With PBE, we obtain for Cr substituting for Fe in LiFeP (P4/nmm) (25% Cr) an average DOS within approximately ±0.4 eV of the Fermi level of 0.656 states/eV per atom, an electron spin polarization in an energy window around E_F of -27.38 %, a total spin magnetic moment of the cell of 1.891 μ_B and a highest spin moment of any atom of 0.574 μ_B.
Calculations on a neutral titanium-on-niobium antisite defect (Ti_{Nb}) in orthorhombic TiNbSi₄ (Amm2) (supercell size: 30 atoms) with LAK yield an average DOS within approximately ±0.4 eV of the Fermi level of 0.349 states/eV per atom.
With PBEsol, we obtain for Co2Pd2Ag5Sn3 (P3m1) an average DOS within approximately ±0.4 eV of the Fermi level of 0.588 states/eV per atom, an electron spin polarization in an energy window around E_F of -44.03 % and a highest spin moment of any atom of 1.730 μ_B.
Calculations on the neutral arsenic vacancy (V_{As}) (next to 3 B and 1 In) in trigonal InGaBAs₃ (P3m1) (supercell size: 24 atoms) with PBEsol yield an average DOS within approximately ±0.4 eV of the Fermi level of 0.127 states/eV per atom.
Calculations on the neutral tantalum vacancy (V_{Ta}) in hexagonal ordered Ta₀.₂Nb₀.₈N (P6̄m2) (supercell size: 40 atoms) with rev-vdW-DF2 yield an average DOS within approximately ±0.4 eV of the Fermi level of 0.226 states/eV per atom.
Calculations on niobium-site tantalum (Ta_{Nb}) in orthorhombic Nb₂MoSi₆ (C222) (25% Ta substitution) with PBEsol yield an average DOS within approximately ±0.4 eV of the Fermi level of 0.311 states/eV per atom.
Calculations on hexagonal SnWS₂Se₂ (P6̄m2) with r2SCAN+rVV10 yield an average DOS within approximately ±0.4 eV of the Fermi level of 0.353 states/eV per atom.
With PBE, we obtain for cubic ReO₃ (remark: doubtful) an average DOS within approximately ±0.4 eV of the Fermi level of 0.250 states/eV per atom.
Calculations on neutral interstitial hydrogen (Hᵢ) in Zr₂CS MAX phase (supercell size: 32 atoms) with LDA yield an average DOS within approximately ±0.4 eV of the Fermi level of 0.247 states/eV per atom.
With PBE, we obtain for lithium-site magnesium (Mg_{Li}) in tetragonal LiNiO₂ (I4₁/amd) (1-in-8 replacement) an average DOS within approximately ±0.4 eV of the Fermi level of 0.373 states/eV per atom.
Calculations on trigonal PbSi₅Ge₆ (P3m1) with PBE yield an average DOS within approximately ±0.4 eV of the Fermi level of 0.136 states/eV per atom.
Calculations on Ag substituting for Ru (site 1 of 2) in WMoRu6 (P-6m2) (5.56% Ag) with LAK yield an average DOS within approximately ±0.4 eV of the Fermi level of 0.835 states/eV per atom.